| formula | symmetry | system | functional | remark | result |
|---|---|---|---|---|---|
| amorphous In-Zn-O with In:Zn = 5:1 | - | O atom (bonded to 2 In and 2 Zn; 3.95 Å from the defect) at interstitial H (charge +1; as a hydroxyl; nearest metals In at 2.6 Å, In at 2.6 Å, In at 2.6 Å, In at 2.8 Å and Zn at 2.8 Å) | LAK on r2SCAN geometries | such values missed their lab check; a learned potential made the glass; includes a lasting rearrangement of the glass; the sign means little, as η is near 1 | quadrupole coupling C_Q of ¹⁷O 2.31 MHz |
| the gas-phase abstraction Sc(N(CH3)2)3 + O → Sc(CH3NCH2)(N(CH3)2)2 + OH | - | - | collision theory for hard spheres 5 Å across | not checked against measurements; no saddle was found, and the real rate may be far lower; one step's saddle wasn't found in DFT; the pair may be trapped as a complex | log10 of an upper bound on the rate constant in cm³ molecule⁻¹ s⁻¹ (100 °C, high-pressure limit) -9.2; log10 of an upper bound on the rate constant in cm³ molecule⁻¹ s⁻¹ (200 °C, high-pressure limit) -9.2; log10 of an upper bound on the rate constant in cm³ molecule⁻¹ s⁻¹ (300 °C, high-pressure limit) -9.1; log10 of an upper bound on the rate constant in cm³ molecule⁻¹ s⁻¹ (400 °C, high-pressure limit) -9.1 |
| otherwise clean InP(110) surface | - | reaction Cl* + H* → HCl(g) (recombinative desorption) at two top atoms that face each other across a trough (In-Cl and P-H), 1.47 nm² supercell | RPBE//r2SCAN+rVV10 | not checked against measurements | reaction energy (to the separated products) 0.84 eV; reaction energy (to the adsorbed products, before desorption) 0.87 eV; desorption energy of the gaseous product -0.03 eV |
| the reaction Ir(EtCp)(chd)* → Ir(cyclo[CH2CHCHCHCHCH])(EtCp)* + H* on Ir(211) precovered with 1.6 (EtCp) per nm² | - | 1.82 nm² cell, chd: 1,3-cyclohexadiene | optB88-vdW//rev-vdW-DF2 | the same calculation in rev-vdW-DF2 missed its lab check on clean surfaces' barriers; it binds differently on the clean surface; the clean surface's value is doubtful | energy of the transition state less that on the clean surface, both relative to the gas 2.25 eV |
| polar orthorhombic (Pca21) HfO2 with Sr on 3.12% of the cation sites and Ta on 6.25% of the cation sites | - | stress-free, one quasi-random Hf29Ta2SrO64 cell, uniform polarization reversal with the polar and spacer layers swapping roles | PBEsol | the same calculation in r2SCAN+rVV10 missed its lab check; another path to the same state is lower; real films switch at far lower fields | intrinsic coercive field from the path's steepest slope (forward) 14.5 MV/cm; intrinsic coercive field from the path's steepest slope (backward) 12.7 MV/cm |
| Ni substituting for Ti at the (113) twin boundary in C54 TiSi2 | - | 1.4 solute atoms per nm², with a the shortest axis and c the longest | PBEsol + Landauer transport | the same calculation in r2SCAN missed its lab check on pure metals' clean boundaries; may not be converged | specific resistance added to the clean boundary's 0.12 fΩ m²; specific resistance 1.78 fΩ m²; mean electron reflection probability 51.7 %; Landauer conductance per area 0.2903 ×10¹⁵ S/m² |
| gaseous SiMe(OSiH3) | - | name: methyl(siloxo)silicon | binary-encounter-Bethe (BEB) theory on G0W0 levels//ωB97X-D3(BJ) | not checked against measurements | total electron-impact ionization cross section at 10 eV 0.317 Å²; total electron-impact ionization cross section at 12 eV 0.765 Å²; total electron-impact ionization cross section at 15 eV 2.14 Å²; total electron-impact ionization cross section at 20 eV 5.12 Å²; total electron-impact ionization cross section at 30 eV 9.15 Å²; total electron-impact ionization cross section at 50 eV 12.1 Å² |
| amorphous In-Ga-O with In:Ga = 1:2 | - | Ga atom (bonded to 4 O; 3.10 Å from the defect) at an O vacancy (charge +2; the missing O was bonded to 3 Ga; nearest metals Ga at 2.2 Å, Ga at 2.6 Å, Ga at 2.6 Å, Ga at 3.1 Å and Ga at 3.2 Å) | r2SCAN | not checked against measurements; a learned potential made the glass; includes a lasting rearrangement of the glass; without the cell's charged background, about 0.2 eV higher per unit of positive charge; with the core hole its sign may differ | initial-state Ga 1s binding-energy shift (relative to its element's mean in the defect-free film) 0.22 eV; initial-state Ga 1s binding-energy shift (relative to the same atom without the defect) 0.07 eV |
| wurtzite AlN | P63mc | Ga on Al's site next to Mg on Al's site, charge 0, spin 1/2, about Cs symmetry, nucleus: N with 4 Al at 1.89 to 1.90 Å, 2.9 Å from the atom with the most spin, mean of 2 alike | DD-PBE0 on HSE06 geometries | - | isotropic ¹⁴N hyperfine coupling a 2.63 MHz; axial ¹⁴N hyperfine coupling b (A∥ = a + 2b) 3.06 MHz; quadrupole coupling eQVzz/h of ¹⁴N 0.34 MHz; net spin on the atom (in its Voronoi cell) 0.054 electrons |
| β-silicon nitride | - | C-Al pair (C_Si–Al_Si), total spin moment of 0 μB in the -1 charge state and 1 μB in the -2 charge state | HISS | the pair isn't bound at some charges | mass-weighted displacement ΔQ between the charge states (-1/-2) 3.55 amu^½ Å; largest displacement of an atom between the charge states (-1/-2) 0.50 Å |
| zinc-blende cadmium telluride | F-43m | H-As pair (H_i–As_Te), defect charge of 0 | r2SCAN | - | Bader charge of Cd (mean over 4 atoms 2.9 Å from the defect's centre) 0.58 e; Bader charge of Te (mean over 3 atoms 4.4 Å from the defect's centre) -0.59 e; Bader charge of Te (mean over 4 atoms 4.6 Å from the defect's centre) -0.60 e; Bader charge of Te (mean over 3 atoms 5.0 Å from the defect's centre) -0.60 e |
| first transition state in the aqueous cleavage of the Si-O bond of Si(OH)2-O in the ring Si(OH)2O(SiH2O)4 (a cluster model of SiO2) by F⁻ with NH4⁺ | - | 3 further explicit waters, etchant at 1 mol/L, its parts already together, associative path; at this point: Si-F forms | B3LYP-D4/C-PCM | - | Si-O distance (bond to the leaving group) 1.680 Å; magnitude of the imaginary frequency 160 cm-1; Si-F distance (forming bond) 2.215 Å; angle between the forming bond and the bond to the leaving group 177 degrees |